Simulation summary

| Compound | Space group | System | Functional | Remark | Result |
|---|---|---|---|---|---|
| polar orthorhombic (Pca21) ZrO₂ with Sr on 9.38% of the cation sites and compensating vacancies on 4.69% of the O sites | - | mechanically free, single Zr₂₉Sr₃O₆₁ SQS, monodomain, long axis as 1, polarization as 3, sign of P taken from the fluorite reference | r²SCAN | not checked against measurements | elastic constant C44 66 GPa; elastic constant C55 52 GPa; elastic constant C66 76 GPa |
| gas-phase dissociative ionization e⁻ + AlCl2(NMe3) → AlCl(NMe3)⁺ + Cl + 2 e⁻ | - | - | ωB97M-V//ωB97X-D3(BJ) | not checked against measurements | thermochemical threshold energy at 0 K 10.58 eV |
| cleavage of the TaI₃–I bond in gas-phase TaI₄ | - | - | PBE0-D3(BJ)//ωB97X-D3(BJ) | not checked against measurements; includes a large, rough spin-orbit shift; a ground state's spin is unsure | bond dissociation energy at 0 K 3.18 eV |
| the 180° domain wall on (010) in polar orthorhombic (Pca21) ZrO2 | - | with the tetragonal pattern reversed and the polar layers in register, which is locally Pbca, strained across the polar axis by +3% along a and 0% along b | LDA on r2SCAN+rVV10 geometries | not checked against measurements | wall energy -13 mJ/m²; barrier for the whole wall to move one step (with oxygen crossing the cation plane) 176.7 mJ/m² |
| amorphous mixed oxide of indium, gallium and zinc in the atomic proportions 1:2:1 | - | O atom (neighbours Ga at 1.86 Å (which has 3 O), Ga at 1.89 Å (5 O), Zn at 1.93 Å (4 O); 2.48 Å from the defect) at an O vacancy (charge 0; the missing O was bonded to 2 Ga and 1 Zn; nearest metals Ga at 1.5 Å, Ga at 1.6 Å, Zn at 2.1 Å, Zn at 3.4 Å and Ga at 3.5 Å), broadening of 1 eV, energy axis shifted so the ZnO peak matches experiment | LAK with a full core hole on r2SCAN geometries | not checked against measurements; a learned potential made the glass | peak cross-section of the O K-edge absorption (1st of 3 peaks) 0.93 Mb; peak cross-section of the O K-edge absorption (2nd of 3 peaks) 0.82 Mb; peak cross-section of the O K-edge absorption (3rd of 3 peaks) 0.54 Mb |
| C (carbon) | Fd3̄m, #227 | Cr at an interstitial site | r²SCAN | this charge state isn't settled | Bader charge of the Cr atom (defect charge -2) 1.06 e |
| EtSH adsorbed on bare Si(100), with buckled dimers (p(2×2)) | - | coverage 0.85 per nm², reacted: split into C2H5S (on Si) and H (on Si), 1 S-H bond opened | HSE06-D3//r2SCAN+rVV10 | the same calculation in r2SCAN+rVV10 missed its lab check; other products may be lower | reactive adsorption energy from the gas (negative if exothermic) -2.78 eV |
| TaB₂ (tantalum diboride) | P6/mmm, #191 | hydrogen trapped by the boron vacancy | r²SCAN | not checked against measurements; the real crystal is probably full of vacancies, unlike this ideal one | log10 of the vacancies per host atom needed to trap half of the H (100 °C) -22.0; log10 of the vacancies per host atom needed to trap half of the H (400 °C) -12.4; log10 of the vacancies per host atom needed to trap half of the H (800 °C) -7.9 |
| zinc-blende gallium(III) arsenide | - | As-site H, off-centre H configuration with q = +2, phonon–electron scattering omitted | r2SCAN + T-matrix and Boltzmann transport | this method missed its lab check on dopants that give free carriers; the defect's scattering is probably a little low; rough, as an atom is too loosely held to be harmonic | lattice thermal conductivity at 300 K (1e17 defects/cm³) 42.4 W/(m K); lattice thermal conductivity at 300 K (1e18 defects/cm³) 40.6 W/(m K); lattice thermal conductivity at 300 K (1e19 defects/cm³) 31.1 W/(m K); lattice thermal conductivity at 300 K (1e20 defects/cm³) 14.0 W/(m K); lattice thermal conductivity at 300 K (1e21 defects/cm³) 4.55 W/(m K) |
| electron-induced dipolar dissociation of gaseous MoOFCl into Cl⁻ and MoOF⁺ | - | - | CCSD(T)//ωB97X-D3(BJ) | not checked against measurements; some of this molecule's thresholds have a large triples correction | thermochemical threshold energy at 0 K 9.30 eV |
| amorphous mixed oxide of indium, gallium and zinc in the atomic proportions 5:1:6 | - | O atom (neighbours Zn at 1.96 Å (which has 3 O), Zn at 1.97 Å (4 O), In at 2.11 Å (5 O), In at 2.16 Å (5 O); 2.71 Å from the defect) at an O vacancy (charge 0; the missing O was bonded to 2 In and 2 Zn; nearest metals Zn at 1.7 Å, In at 1.8 Å, In at 2.0 Å, Zn at 2.4 Å and Zn at 3.1 Å) | r²SCAN | such values missed their lab check; a learned potential made the glass | quadrupole coupling C_Q of ¹⁷O 1.92 MHz; field-gradient asymmetry η 0.67 |
| AlN(0001) with NH₂ (θ = 3/4) and NH₃ (θ = 1/4) coadsorbed on separate top-layer Al atoms | - | surface N atom (bonded to 2 H and Al, and to Al of the adsorbate; accepting an H bond from N, donating 2 H bonds to N; 0.1 Å above the adsorbate-free surface's top heavy atom) beside intact adsorbed AlMe3, at a coverage of 1.00/nm² | r2SCAN ΔSCF on r2SCAN+rVV10 geometries | its lab check passed, but had no case like this; the slab has an unscreened polarization field | final-state (screening) part of the N 1s shift (relative to the substrate's own line) 0.65 eV |
| alpha-quartz silicon dioxide | P3₂21, #154 | Si-site B neighboring Si-site Ga, charge -1, spin 1/2, about C1 symmetry, nucleus: Si with 4 O at 1.60 to 1.62 Å, 3.56 Å from the atom with the most spin | HSE | - | net spin on the atom (in its Voronoi cell) 0.001 electrons; net d spin on the atom (in its PAW sphere) 0.001 electrons |
| indium zinc oxide (amorphous, 5 In per 1 Zn) | - | O atom (neighbours Zn at 2.07 Å (which has 5 O), In at 2.10 Å (4 O), In at 2.21 Å (5 O), In at 2.22 Å (5 O); 3.75 Å from the defect) at interstitial H (charge -1; as H on metal; nearest metals In at 1.9 Å, In at 1.9 Å, Zn at 2.8 Å, Zn at 2.9 Å and In at 3.1 Å) | r²SCAN | such values missed their lab check; a learned potential made the glass; usually not the lowest form at this charge; includes a lasting rearrangement of the glass | quadrupole coupling C_Q of ¹⁷O 2.02 MHz; field-gradient asymmetry η 0.17 |
| 3C-carborundum | - | Si-site Mo, charge q = 0, 2S = 2 | r²SCAN | - | on-site force constant of Mo (in any direction) 21.7 eV/Å² |
| the reaction AlH(CH3)2Cl* + TiCl3* → Ti(CH3)Cl3* + AlH(CH3)Cl* on Al-terminated γ-TiAl(110) | - | - | RPBE//rev-vdW-DF2 | a bond is so stretched that an adsorbate may be little more than its pieces; may include the slab's own magnetism | activation barrier from the separately adsorbed reactants 0.88 eV |